First-principles data

[LC-ωPBE] dangling bond on Si back-bonded to one Ge, one O and one Si near the interface between SiO2 and Si0.5Ge0.5(001) strained to the Si lattice, 0.7 Å into the Si0.5Ge0.5 from interface 2, total charge 0, reaction: Si• + HF → Si-F + H (remark: one path at one site in one model; an end point may not be fully relaxed; not checked against measurements): reaction energy at infinite separation of reactants and products = 0.21 eV
[r2SCAN+rVV10//rev-vdW-DF2] reaction Ti(N(CH3)2)2Cl2* → Ti(N(CH3)2)2Cl* + Cl* on Si-terminated C54-TiSi2(111) precovered with 5.1 I per nm², 1.36 nm² of surface per periodic cell (remark: the same calculation in rev-vdW-DF2 missed its lab check on clean surfaces' barriers; the barrier may be too high, as the path starts above the reactants' lowest state; the layer rearranges into a higher form than its reference, and a lower one may exist): activation energy (E_a) relative to the adsorbed reactant state = 0.39 eV
[ωB97X-D3(BJ)] product complex of the gas-phase protolysis Mo((CH3)3CN)2(N(CH3)2)2 + CH3OH → Mo((CH3)3CN)2(N(CH3)2)(CH3O) + HN(CH3)2, singlet spin state: r(H–N) for the bond made in the reaction = 1.01 Å, bond order (Mayer) of the H–N bond formed on going from reactants to products = 0.94
[r²SCAN] RuO2 (P42/mnm), rutile-type structure, in shear on (010) along [001], other stresses relaxed (remark: run without spin, though a magnetic state lies lower at the highest stress; past the first instability in r2SCAN): min. phonon freq. (26.2% shear strain, small-supercell q-points, excl. Γ acoustic modes, imaginary if < 0) = -2.31 THz
[G0W0@ωB97X-D3(BJ)//ωB97X-D3(BJ)] gaseous GaCl2, name: gallium dichloride (remark: not checked against measurements): binding energy of occupied level 1 counted down from the HOMO, degenerate levels counted once = 9.4 eV, binding energy of occupied level 2 counted down from the HOMO, degenerate levels counted once = 11.9 eV, binding energy of occupied level 3 counted down from the HOMO, degenerate levels counted once = 12.0 eV, binding energy of occupied level 4 counted down from the HOMO, degenerate levels counted once = 12.4 eV, binding energy of occupied level 5 counted down from the HOMO, degenerate levels counted once = 12.6 eV, binding energy of occupied level 6 counted down from the HOMO, degenerate levels counted once = 12.8 eV
[ωB97M-V//ωB97X-D3(BJ)] product complex of the gas-phase protolysis Ru(CH3)Cp(CO)2 + HI → Ru(CH3)I(CO)2 + CpH, singlet spin state (remark: not checked against measurements): relative enthalpy ΔH at 298 K (isolated reactants taken as zero) = 6.9 kJ/mol
[PBEsol on r2SCAN geometries] an extra Mg atom in amorphous W64B20N16, relaxed from the largest voids, mean over sites (remark: the same calculation in r2SCAN missed its lab check; a learned potential made the glass; a lower path may be missing; the glass settled further at some sites; single hops understate the barrier to diffusion): min E_m (single hop) = 2.34 eV, saddle-point solution energy of the lowest-barrier hop vs. bulk Mg = 3.01 eV
[rev-vdW-DF2] otherwise H-covered Si0.5Ge0.5(001)-2×1, band of the rock of SiH3 bonded to Si (mixed with the motion of the slab's own bonds; 4 modes per cell) at the reacting site after the step Si2H6(g) → SiH3* + SiH3* (at the two atoms of one dimer (bare Si and bare Si)), 2.5 nm² cell (remark: not checked against measurements; the product may have lower forms): IR intensity per cell from the dynamic dipole normal to the surface = 0.9 km/mol
[r2SCAN+rVV10//rev-vdW-DF2] the reaction SiH2I2* → SiH2I* + I* on Si-terminated NiSi2(111) precovered with 5.2 CH2CHCH2 per nm², 1.15 nm² cell (remark: the same calculation in rev-vdW-DF2 missed its lab check on clean surfaces' barriers; the layer has a lower arrangement that the search missed; the barrier may be too high, as the path starts above the reactants' lowest state; the surface itself rearranges; the layer rearranges into a higher form than its reference, and a lower one may exist; the search may have missed a lower arrangement of the layer; only an estimate, as no saddle converged): energy of the activated complex relative to the reactant in the gas phase = 1.23 eV
[r2SCAN ΔSCF on r2SCAN+rVV10 geometries] bare monoclinic ZrO2(-111), Cl atom (in Cl3Ti; bonded to Ti, and to Zr of the surface) of the adsorbed product of the step TiCl3* → TiCl2* + Cl* (earlier: TiCl4 dissociates at its bond to Cl), coverage 0.75 per nm² (remark: not checked against measurements; the product may have lower forms): Cl 2p3/2 binding energy shift relative to Cl bonded to Ti in gas-phase TiCl4 = -1.68 eV, initial-state contribution to the Cl 2p3/2 core-level shift relative to Cl bonded to Ti in gas-phase TiCl4 = -0.51 eV, final-state contribution to the Cl 2p3/2 core-level shift relative to Cl bonded to Ti in gas-phase TiCl4 = -1.17 eV
[r2SCAN ΔSCF on r2SCAN+rVV10 geometries] clean (111) surface of copper, N atom (bonded to 2 C and As, and to Cu of the surface) of intact adsorbed As(NMe2)3, adsorbed at an areal density of 1.14/nm² (remark: not checked against measurements): core-level N 1s binding-energy shift (relative to N bonded to 2 C and As in gaseous As(NMe2)3, after adding the adsorbate-free surface's work function) = 0.21 eV, initial-state part of the N 1s shift (relative to N bonded to 2 C and As in gaseous As(NMe2)3, after adding the adsorbate-free surface's work function) = 2.58 eV, final-state (screening) part of the N 1s shift (relative to N bonded to 2 C and As in gaseous As(NMe2)3, after adding the adsorbate-free surface's work function) = -2.37 eV
[optB88-vdW//rev-vdW-DF2] the reaction 50/3 CuAl2(s) + [Cu(Me-amd)]2(g) → 8/3 Al4C3(s) + 56/3 CuAl(s) + 4 AlN(s) + 9 H2(g), Me-amd: N,N'-dimethylacetamidinate (remark: this method missed its lab check, putting depositions too far uphill): ΔG at 200 °C with each gas at 1 bar = -22.48 eV, ΔG at 300 °C with each gas at 1 bar = -23.10 eV, ΔG at 400 °C with each gas at 1 bar = -23.72 eV
[HSE06 (relaxed in HSE06)] O2 as a molecular interstitial in an amorphous oxide with cation composition In:Zn = 1:1, relative to O2 in the gas phase, for E_F at the conduction band minimum (remark: a learned potential made the glass; not checked against measurements, and a related check on crystals missed; without dispersion): standard deviation of the formation energy across sites adjacent to voids in charge state 0 = 0.36 eV
[r²SCAN] amorphous Ga-Zn oxide (Ga:Zn = 1:2), Ga atom (bonded to 4 O; 3.89 Å from the defect) at interstitial H (charge +1; as a hydroxyl; nearest metals Ga at 2.3 Å, Zn at 2.4 Å, Ga at 2.4 Å, Ga at 2.6 Å and Zn at 2.7 Å) (remark: not checked against measurements; a learned potential made the glass; without the cell's charged background, about 0.2 eV higher per unit of positive charge; with the core hole its sign may differ): Ga 1s binding energy shift without final-state effects, relative to the Ga average in the defect-free film = 0.15 eV, initial-state Ga 1s core-level binding energy shift relative to the same atom in the defect-free structure = 0.04 eV
[HSE06-D3(BJ) on r2SCAN+rVV10 geometries] single F atom on free-standing 1L h-BN with a 21.8° 5–7 tilt grain boundary and N–N bonds, relaxed defect not equivalent on both faces, the upper face chosen by convention (remark: r2SCAN+rVV10 missed the one such barrier measured; bonds of the sheet break open; partly strain, at r2SCAN+rVV10's lattice constant): TS energy for crossing the sheet (free-atom reference) = 1.55 eV, transition-state energy for crossing the sheet vs. ½ F2 = 2.31 eV, transmission transition-state energy referenced to the adsorbed atom on the undefected layer = 2.64 eV
[RPBE on r2SCAN geometries] ZrC (Fm-3m), Pd migration by the vacancy mechanism, on C's site, paired with a vacancy of C (remark: not checked against measurements): solute–vacancy binding energy (positive = attractive) = 0.17 eV
[r²SCAN] amorphous In-Zn mixed oxide with a molar In-to-Zn ratio of 1:3, O atom (bonded to 4 Zn; 3.88 Å from the defect) at an O vacancy holding two H (charge 0; as two H on metals; the missing O was bonded to 3 In and 1 Zn; nearest metals In at 1.7 Å, Zn at 2.3 Å, In at 2.4 Å, In at 2.7 Å and In at 3.6 Å) (remark: not checked against measurements; a learned potential made the glass; with the core hole its sign may differ): O 1s binding energy shift without final-state effects, relative to the O average in the defect-free film = -0.21 eV, initial-state O 1s core-level binding energy shift relative to the same atom in the defect-free structure = -0.03 eV
[r²SCAN] 4H-SiC, (B_{Si}–B_{Si}) defect complex, 4H polytype, charge -1, C1 symmetry, local vibrational mode: the 2nd highest of 5, mostly of atoms other than the defect's B and B, in a phonon gap: kinetic energy fraction of the mode localized on a C neighbor at 1.66 Å from the defect B = 0.35, kinetic energy fraction of the mode localized on a C neighbor at 1.75 Å from the defect B = 0.13, kinetic energy fraction of the mode localized on a C neighbor at 1.77 Å from the defect B = 0.08, proportion of the vibrational mode's kinetic energy carried by the defect B with the smaller separation from its closest C = 0.03, kinetic energy fraction of the mode localized on a C neighbor at 1.81 Å from the defect B = 0.03, fraction of the mode's kinetic energy on the defect B atom that is farther from its nearest C = 0.03
[G0W0@ωB97X-D3(BJ)//ωB97X-D3(BJ)] gaseous SiCl(OEt), name: chloro(ethoxo)silicon: binding energy of occupied level 1 counted down from the HOMO, degenerate levels counted once = 9.8 eV, binding energy of occupied level 2 counted down from the HOMO, degenerate levels counted once = 11.6 eV, binding energy of occupied level 3 counted down from the HOMO, degenerate levels counted once = 12.3 eV, binding energy of occupied level 4 counted down from the HOMO, degenerate levels counted once = 14.0 eV, binding energy of occupied level 5 counted down from the HOMO, degenerate levels counted once = 14.9 eV, binding energy of occupied level 6 counted down from the HOMO, degenerate levels counted once = 15.4 eV
[G0W0@ωB97X-D3(BJ)//ωB97X-D3(BJ)] gaseous GeF4(OH2), name: aquatetrafluorogermanium: binding energy of occupied level 7 counted down from the HOMO, degenerate levels counted once = 18.1 eV
[r2SCAN+rVV10//rev-vdW-DF2] reaction N2H4* → 2 NH2* on Ru(0001) precovered with 1.3 chd per nm², 1.59 nm² cell, chd: 1,3-cyclohexadiene (remark: the same calculation in rev-vdW-DF2 missed its lab check on clean surfaces' barriers; the search may have missed a lower arrangement of the layer; any barrier to entering the layer is left out): energy of the activated complex relative to the reactant in the gas phase = -0.99 eV
[r2SCAN with HSE06 band edges + a polaron self-interaction correction] Zn4SeS3 (P-43m), K on Zn's site, an ordered alloy (remark: the host's gap may be too narrow; this method missed its lab check): ε(-/0) − E_v = 0.79 eV, E_c − ε(-/0) = 2.25 eV
[r2SCAN with HSE06 band edges] A-type La2O3, Al_{La} (remark: r2SCAN misplaces the host's 4f levels; the carriers may be the host's own; a charge may not be stable; the host's gap may be too narrow; the carriers probably lie mostly on the host's atoms): ε(0/2+) − E_v = 0.97 eV, E_c − ε(0/2+) = 4.32 eV
[B3LYP-D4/C-PCM] the second intermediate in the aqueous oxidation of the In-N bond of InCl2(H2O)-NH2 (a cluster model of InN) by Br2, 3 further explicit waters, etchant at 1 mol/L, multistep oxidation; at this point: with the bond whole and no new group other than water on the metal after the oxidant has split: r(In–N_leaving) = 2.332 Å